First-principles data

With HSE06 on r²SCAN+rVV10 geometries, we obtain for an unsupported 8-cation-layer (011) slab cleaved from ferroelectric o-HfO2 (Pca21) (polar axis: c, biaxial strain: +1.5%, adsorbates: none) (remark: not checked against measurements; it may have no barrier to the lower form; only metastable; the k-mesh can miss a band edge) an electron affinity (from the bulk band edge, polarization's positive face) of -0.04 eV and an electron affinity (from the bulk band edge, polarization's negative face) of 1.79 eV.
With r²SCAN+rVV10, we obtain for an unsupported 8-cation-layer (011) slab cleaved from ferroelectric o-Hf0.5Zr0.5O2 (Pca21) (c as the polar axis, Hf layers alternating with Zr layers, 37 Å² surface cell with 1 H2O added to each side and 1 H⁺ removed from the positive side and placed on the negative side) (remark: not checked against measurements; sensitive to the arrangement of H; the k-mesh can miss a band edge) an electron affinity (from the bulk band edge, polarization's positive face) of 2.82 eV and an electron affinity (from the bulk band edge, polarization's negative face) of 2.56 eV.
With r²SCAN+rVV10, we obtain for a free-standing (011) film of 8 cation layers cut from polar orthorhombic (Pca21) ZrO2 (polar axis c, with 1 × (O replaced by N on the positive face and O replaced by F on the negative face) per 38 Å² cell) (remark: not checked against measurements; the k-mesh can miss a band edge) an electron affinity (from the bulk band edge, polarization's positive face) of 2.04 eV and an electron affinity (from the bulk band edge, polarization's negative face) of 2.07 eV.